Computed values

When rock-salt yttrium bismuthide (Fm-3m) is calculated with r²SCAN with spin-orbit coupling, the inversion energy by r2SCAN (negative if inverted) is -0.21 eV.